DFT results

[DFT-LDA] orthorhombic S (Cmcm), at a pressure of 4 GPa: lowest optical phonon at the zone centre (negative if imaginary) = 94.79 cm⁻¹
[r2SCAN meta-GGA] tetragonal indium gallium aluminum phosphide (InGaAl₂P₄) (P4̄2m), +2.4% [001] uniaxial strain, lateral dimensions fixed: lowest optical phonon at the zone centre (negative if imaginary) = 83.51 cm⁻¹
[HSE06 hybrid DFT] cubic intermetallic IrCoZnGa (F4̄3m): lowest optical phonon at the zone centre (negative if imaginary) = 190.6 cm⁻¹
[r2SCAN meta-GGA] orthorhombic CdZnHg₂STe₃ (Amm2): lowest optical phonon at the zone centre (negative if imaginary) = 20.30 cm⁻¹
[GGA-PBEsol] rhombohedral Rb₂PbGeBr₆ (R3̄), at a pressure of 3 GPa: lowest optical phonon at the zone centre (negative if imaginary) = 12.19 cm⁻¹
[r2SCAN meta-GGA] anatase TiO₂ (I4₁/amd), uniaxial strain ε = -0.75% along [100]: lowest optical phonon at the zone centre (negative if imaginary) = 138.0 cm⁻¹, mean electronic relative permittivity = 6.002, long-wavelength refractive index (mean over directions) = 2.450 [experiment: unstrained TiO2 (anatase, I41/amd): electronic permittivity 6.25 (single crystal, from square of refractive index), refractive index 2.5]
[GGA-PBEsol] monoclinic barium strontium zinc sulfide (Ba₂SrZnS₄) (P2/m): lowest optical phonon at the zone centre (negative if imaginary) = -93.32 cm⁻¹, mean electronic relative permittivity = 6.197, long-wavelength refractive index (mean over directions) = 2.490
[HSE06 hybrid DFT] La2AlGa (Amm2), on the lattice of La2AlSi: lowest optical phonon at the zone centre (negative if imaginary) = 74.68 cm⁻¹
[r2SCAN meta-GGA] κ-Co₃AlC: lowest optical phonon at the zone centre (negative if imaginary) = 188.2 cm⁻¹
[HSE06 hybrid DFT] rhombohedral YAgOS (R3̄m): lowest optical phonon at the zone centre (negative if imaginary) = 78.13 cm⁻¹
[GGA-PBEsol] tetragonal copper indium selenide (CuInSe₂) (P4̄m2), ε_biax = +1.5% in the (001) plane: lowest optical phonon at the zone centre (negative if imaginary) = 50.62 cm⁻¹, mean lattice thermal conductivity at 300 K = 8.328 W/(m K), lattice thermal conductivity across the c axis at 300 K = 8.853 W/(m K), lattice thermal conductivity along the c axis at 300 K = 7.279 W/(m K), mean lattice thermal conductivity at 300 K with a single isotope of each element = 8.401 W/(m K) [experiment: unstrained CuInSe2 (I-42d): thermal conductivity 3.7 W/(m K) (298 K), thermal conductivity 0.086 W/(cm K) (273 K)]
[GGA-PBEsol] ZrAuAl5 (P4/mmm): lowest optical phonon at the zone centre (negative if imaginary) = 92.66 cm⁻¹, resistivity from phonons at 300 K (in the basal plane) = 41.97 μΩ cm, resistivity from phonons at 300 K (along c) = 41.44 μΩ cm, electron-phonon coupling constant λ = 0.742, electrons' mean free path at 300 K = 4.517 nm
[SevenNet-l3i5 (machine-learned potential)] trigonal intermetallic ZnLaPt₂Al₂ (P3̄m1): lowest optical phonon at the zone centre (negative if imaginary) = 61.80 cm⁻¹
[r2SCAN meta-GGA] orthorhombic SbGa₂NAs₂ (Imm2): lowest optical phonon at the zone centre (negative if imaginary) = -65.05 cm⁻¹
[GGA-PBEsol] PtAl4Sn (P4/mmm): lowest optical phonon at the zone centre (negative if imaginary) = 79.22 cm⁻¹
[PET-MAD-S 1.6+D3(BJ) (machine-learned potential)] ZnMoN2 (P63/mmc), -1.5% biaxial strain in the (10-10) plane: lowest optical phonon at the zone centre (negative if imaginary) = 85.62 cm⁻¹
[r2SCAN meta-GGA] tetragonal intermetallic Zr₂PdCu₂ (I4/mmm): lowest optical phonon at the zone centre (negative if imaginary) = 82.74 cm⁻¹
[PET-MAD-S 1.6+D3(BJ) (machine-learned potential)] PF5 (P63/mmc): lowest optical phonon at the zone centre (negative if imaginary) = 55.88 cm⁻¹
[DFT-LDA] tetragonal lead oxide (PbO) (I4/m): lowest optical phonon at the zone centre (negative if imaginary) = 14.96 cm⁻¹
[GGA-PBEsol] tetragonal Mg₂ZnSe₂Te (I4̄m2): lowest optical phonon at the zone centre (negative if imaginary) = 46.41 cm⁻¹, mean electronic relative permittivity = 5.941, long-wavelength refractive index (mean over directions) = 2.437
[HSE12] trigonal Ge₄Si₃C (P3m1): lowest optical phonon at the zone centre (negative if imaginary) = 67.80 cm⁻¹
[HSE06 hybrid DFT] trigonal zirconium selenide (Zr₂Se) (P3̄m1): lowest optical phonon at the zone centre (negative if imaginary) = 136.7 cm⁻¹
[PET-MAD-S 1.6 (machine-learned potential)] InB3As2SbP (Pm): lowest optical phonon at the zone centre (negative if imaginary) = 63.52 cm⁻¹
[GGA-PBEsol] hexagonal Li₃P (P6₃/mmc): lowest optical phonon at the zone centre (negative if imaginary) = 127.4 cm⁻¹, mean lattice thermal conductivity at 300 K = 3.186 W/(m K), lattice thermal conductivity across the c axis at 300 K = 3.241 W/(m K), lattice thermal conductivity along the c axis at 300 K = 3.076 W/(m K), mean lattice thermal conductivity at 300 K with a single isotope of each element = 3.206 W/(m K)